When Mg4Ce2PtCu (Amm2) (+1.12% shear strain between [100] and [010]) is calculated with mBEEF, the near-Fermi-level density of states (DOS, window half-width ≈ 0.2 eV) is 0.765 states/eV per atom, the spin polarization ratio near the Fermi energy is 38.67 % and the largest on-site spin moment is 1.053 μ_B.

We ran DFT (LDA) on SnCd4SSe4 (R3m, rhombohedral) and found that its near-Fermi-level density of states (DOS, window half-width ≈ 0.2 eV) is 0.114 states/eV per atom.

We ran DFT-PBEsol on the vanadium iron aluminum carbide V3FeAl2C2 (P3m1, trigonal) ((0001) in-plane biaxial strain of +2%, no out-of-plane cell relaxation) and found that its near-Fermi-level density of states (DOS, window half-width ≈ 0.2 eV) is 0.540 states/eV per atom, its spin polarization ratio near the Fermi energy is -18.29 %, its largest on-site spin moment is 1.442 μ_B, its E_strain is 11.34 meV/atom and its avg. in-plane stress (+ = tension) is 7.763 GPa.

When Ti2WAl2 intermetallic (C2/m, monoclinic) (under biaxial strain of +2.4% in the (001) plane) is calculated with rMS-RPBEl, the near-Fermi-level density of states (DOS, window half-width ≈ 0.2 eV) is 0.773 states/eV per atom.

We ran DFT-PBEsol on the gadolinium tin sulfide Gd3SnS (Pm-3m, cubic) and found that its near-Fermi-level density of states (DOS, window half-width ≈ 0.2 eV) is 1.354 states/eV per atom, its spin polarization ratio near the Fermi energy is -39.10 % and its largest on-site spin moment is 6.745 μ_B.

We ran HSEsol on the zinc rhodium silicide ZnRhSi2 (Pmmn, orthorhombic) and found that its near-Fermi-level density of states (DOS, window half-width ≈ 0.2 eV) is 0.241 states/eV per atom.

When Sc5FePd4 intermetallic (P4/mmm, tetragonal) is calculated with HISS, the near-Fermi-level density of states (DOS, window half-width ≈ 0.2 eV) is 0.379 states/eV per atom.

When Mn3Fe3PtPd (P4mm) (on the lattice of Mn3Fe3PtNi) is calculated with DFT-PBEsol, the near-Fermi-level density of states (DOS, window half-width ≈ 0.2 eV) is 1.198 states/eV per atom, the spin polarization ratio near the Fermi energy is -5.55 % and the largest on-site spin moment is 2.015 μ_B.

We ran DFT (LDA) on GeSeTe (Immm) (at 1.5 GPa) and found that its near-Fermi-level density of states (DOS, window half-width ≈ 0.2 eV) is 0.328 states/eV per atom.

When the tin antimonide SnSb3 (I4/mmm, tetragonal) is calculated with DFT (LDA), the near-Fermi-level density of states (DOS, window half-width ≈ 0.2 eV) is 0.504 states/eV per atom.

When the zinc silicide ZnSi5 (Cmmm, orthorhombic) is calculated with r2SCAN+SOC, the near-Fermi-level density of states (DOS, window half-width ≈ 0.2 eV) is 0.377 states/eV per atom.

When Ti5Mo3 intermetallic (P4/mmm, tetragonal) (uniaxial strain ε = -1.5% along [001]) is calculated with DFT-PBEsol, the near-Fermi-level density of states (DOS, window half-width ≈ 0.2 eV) is 1.569 states/eV per atom, the E_strain is 1.061 meV/atom and the uniaxial tensile stress (negative in compression) is -1.565 GPa.

When Nb2NiCo3 intermetallic (R-3m, rhombohedral) is calculated with mBEEF, the near-Fermi-level density of states (DOS, window half-width ≈ 0.2 eV) is 1.249 states/eV per atom.

We ran r2SCAN-L on IrFe5 intermetallic (C2/m, monoclinic) and found that its near-Fermi-level density of states (DOS, window half-width ≈ 0.2 eV) is 1.534 states/eV per atom.

When V5Ta3 intermetallic (P4/mmm, tetragonal) is calculated with DFT-PBEsol, the near-Fermi-level density of states (DOS, window half-width ≈ 0.2 eV) is 1.575 states/eV per atom.

When D019 MoCo3 is calculated with DFT-PBEsol, the near-Fermi-level density of states (DOS, window half-width ≈ 0.2 eV) is 0.834 states/eV per atom, the spin polarization ratio near the Fermi energy is 0.35 % and the largest on-site spin moment is 0.315 μ_B.

We ran DFT-PBEsol on TiV2Cu intermetallic (P4mm, tetragonal) (keeping the TiNb2Cu lattice) and found that its near-Fermi-level density of states (DOS, window half-width ≈ 0.2 eV) is 1.388 states/eV per atom and its average Fermi velocity is 2.063 10⁵ m/s.

We ran TM on Y6Al2O (Fm-3m) and found that its near-Fermi-level density of states (DOS, window half-width ≈ 0.2 eV) is 0.821 states/eV per atom.

When HgBe3S3Te (R3m) is calculated with SOGGA, the near-Fermi-level density of states (DOS, window half-width ≈ 0.2 eV) is 0.212 states/eV per atom, the stiffness matrix element C11 is 128.6 GPa, the stiffness matrix element C12 is 53.14 GPa, the stiffness matrix element C13 is 10.83 GPa, the stiffness matrix element C33 is 54.00 GPa and the stiffness matrix element C44 is -9.71 GPa.

When LaIrSbO6 (P312, trigonal) (under biaxial strain of -4.5% in the (0001) plane) is calculated with SCAN, the near-Fermi-level density of states (DOS, window half-width ≈ 0.2 eV) is 0.473 states/eV per atom, the spin polarization ratio near the Fermi energy is -97.99 % and the largest on-site spin moment is 0.648 μ_B.

When the manganese silicide Mn3Si2 (R-3m, rhombohedral) is calculated with SCAN+rVV10, the near-Fermi-level density of states (DOS, window half-width ≈ 0.2 eV) is 0.555 states/eV per atom, the spin polarization ratio near the Fermi energy is 10.63 % and the largest on-site spin moment is 1.836 μ_B.

When UBC (Cmcm) (+0.8% biaxial strain in the (001) plane) is calculated with PBEsol+SOC, the near-Fermi-level density of states (DOS, window half-width ≈ 0.2 eV) is 1.395 states/eV per atom, the E_strain is 2.349 meV/atom and the avg. in-plane stress (+ = tension) is 3.664 GPa.

We ran DFT-r2SCAN on beta-Ta2N (under biaxial strain of -0.75% in the (0001) plane) and found that its near-Fermi-level density of states (DOS, window half-width ≈ 0.2 eV) is 0.325 states/eV per atom, its E_strain is 2.417 meV/atom and its avg. in-plane stress (+ = tension) is -3.677 GPa.

We ran optPBE-vdW on NiCu6Zn intermetallic (P4/mmm, tetragonal) and found that its near-Fermi-level density of states (DOS, window half-width ≈ 0.2 eV) is 0.370 states/eV per atom.

When MoMnIrGe (F-43m) (+2% uniaxial strain along [001], other dimensions held) is calculated with DFT (LDA), the near-Fermi-level density of states (DOS, window half-width ≈ 0.2 eV) is 0.360 states/eV per atom, the average Fermi velocity is 3.340 10⁵ m/s, the spin polarization ratio near the Fermi energy is 34.54 %, the largest on-site spin moment is 2.571 μ_B, the magnetocrystalline anisotropy energy (positive for an easy axis) is 0.036 meV/atom and the magneto-crystalline anisotropy energy (MAE) per volume (positive values favour an easy axis) is 0.420 MJ/m³.

We ran DFT-HSE06 on Ca2Cu5Al2 intermetallic (P4/mmm, tetragonal) (remark: doubtful) and found that its near-Fermi-level density of states (DOS, window half-width ≈ 0.2 eV) is 0.319 states/eV per atom.

When ZrTiSe3Te (Cm) (-3% biaxial strain in the (100) plane, other dimensions held) is calculated with DFT (LDA), the near-Fermi-level density of states (DOS, window half-width ≈ 0.2 eV) is 0.274 states/eV per atom.

When MoNi5Al4 (P4/mmm) (+1.5% biaxial strain in the (001) plane, other dimensions held) is calculated with DFT-PBEsol, the near-Fermi-level density of states (DOS, window half-width ≈ 0.2 eV) is 0.633 states/eV per atom, the E_strain is 6.025 meV/atom and the avg. in-plane stress (+ = tension) is 5.600 GPa.

When Cu3Ag3In2 intermetallic (R-3m, rhombohedral) ((10-10) in-plane biaxial strain of +3%, no out-of-plane cell relaxation) is calculated with DFT-r2SCAN (remark: doubtful: the k-mesh, or the interpolation on it, may be too coarse), the near-Fermi-level density of states (DOS, window half-width ≈ 0.2 eV) is 0.311 states/eV per atom.

We ran WC on MgTlO6Br (P312, trigonal) and found that its near-Fermi-level density of states (DOS, window half-width ≈ 0.2 eV) is 0.524 states/eV per atom.

We ran DFT (LDA) on NbSnS2Se2 (R3m) (at 3 GPa) and found that its near-Fermi-level density of states (DOS, window half-width ≈ 0.2 eV) is 0.672 states/eV per atom.

We ran revTPSS on MoRu5 intermetallic (Cmmm, orthorhombic) (3 GPa) and found that its near-Fermi-level density of states (DOS, window half-width ≈ 0.2 eV) is 1.065 states/eV per atom.